At the PBEsol on rescaled r2SCAN geometries level, interstitial I in RuAl (Pm-3m) (another low site, I takes a site of Al and pushes that atom out, I next to 7 Ru and 5 Al, host Al/Ru displaced off the lattice sites, 0.13 Å from the nearest ideal Al site) (remark: not checked against measurements; the lowest interstitial has a host atom off its site, which may take a high barrier to reach; the small cell strains the interstitial, raising its energy) shows a relative energy E_rel with respect to the site most favoured by r2SCAN (I with 8 Ru and 5 Al neighbours, host Al pushed off its lattice site, no zero-point correction) of 0.36 eV.

According to RPBE on rescaled r2SCAN geometries, interstitial Br in IrAl (Pm-3m) (another low site, Br next to 2 Al and 4 Ir, 1.57 Å from the nearest ideal Al site) (remark: not checked against measurements; the real crystal is probably full of vacancies, unlike this ideal one; the small cell strains the interstitial, raising its energy) has a ΔE without ZPE vs. the lowest-energy r2SCAN site (Br next to 2 Al and 4 Ir) of -0.03 eV.

According to PBEsol on rescaled r2SCAN geometries, the point defect Sᵢ in MoN (Pnma, No. 62) (a further low-energy defect structure, host N dislodged to an off-lattice position by S taking its site, 6 Mo and 6 N around the S atom, which lies 0.06 Å from the closest ideal N site) (remark: not checked against measurements; the small cell strains the interstitial, raising its energy) has a relative energy E_rel with respect to the site most favoured by r2SCAN (S with 6 Mo and 7 N neighbours, host N pushed off its lattice site, no zero-point correction) of 0.36 eV.

According to RPBE on rescaled r2SCAN geometries, the point defect Heᵢ in W (Pm3̄n, No. 223) (other low-energy He position, CN = 4 (W), 1.79 Å to the nearest regular W lattice site) (remark: not checked against measurements) has an E − E_ref (no ZPE, ref. = most stable site in r2SCAN, with He adjacent to 4 W) of 0.09 eV.

At the r2SCAN+rVV10 on rescaled r2SCAN geometries level, the point defect Clᵢ in TiC (Fm3̄m, No. 225) (a further low-energy defect structure, host C dislodged to an off-lattice position by Cl taking its site, 6 Ti and 5 C around the Cl atom, which lies 0.05 Å from the closest ideal C site) (remark: not checked against measurements; the lowest interstitial has a host atom off its site, which may take a high barrier to reach) shows a relative energy E_rel with respect to the site most favoured by r2SCAN (Cl with 6 Ti and 4 C neighbours, host C pushed off its lattice site, no zero-point correction) of 0.04 eV.

At the r2SCAN+rVV10 on rescaled r2SCAN geometries level, the point defect Cᵢ in TaN (P6̄2m, No. 189) (another low site, C takes a site of N and pushes that atom out, C next to 5 Ta, host N displaced off the lattice sites, 0.02 Å from the nearest ideal N site, displaced host atom 3.7 Å away) (remark: not checked against measurements; the lowest interstitial has a host atom off its site, which may take a high barrier to reach) shows a ΔE vs. r2SCAN ground-state site (C coordinated by 5 Ta, off-site host N), excl. ZPE of 0.04 eV.

According to PBEsol on rescaled r2SCAN geometries, the point defect Pᵢ in RhSi (Pnma, No. 62) (a further low-energy defect structure, host Si dislodged to an off-lattice position by P taking its site, 6 Rh and 1 Si around the P atom, which lies 0.21 Å from the closest ideal Si site) (remark: not checked against measurements; the lowest interstitial has a host atom off its site, which may take a high barrier to reach) has a relative energy E_rel with respect to the site most favoured by r2SCAN (P with 6 Rh and 2 Si neighbours, host Si pushed off its lattice site, no zero-point correction) of 0.11 eV.

At the PBEsol on rescaled r2SCAN geometries level, the point defect Sᵢ in CoSi (P2₁3, No. 198) (other low-energy S position, neighbors Co ×3 and Si ×2, 0.85 Å to the nearest regular Co lattice site, off-site host Co) (remark: not checked against measurements; the small cell strains the interstitial, raising its energy) shows a relative energy E_rel with respect to the site most favoured by r2SCAN (S with 3 Co and 2 Si neighbours, host Si pushed off its lattice site, no zero-point correction) of 0.21 eV.

According to RPBE on rescaled r2SCAN geometries, the point defect Heᵢ in AlNi (Pm3̄m, No. 221) (additional low-energy He_i geometry, neighbours Ni ×2 and Al ×4, nearest pristine-lattice Ni site at 1.43 Å) (remark: not checked against measurements) has a ΔE without ZPE vs. the lowest-energy r2SCAN site (He next to 1 Ni and 1 Al) of 0.02 eV.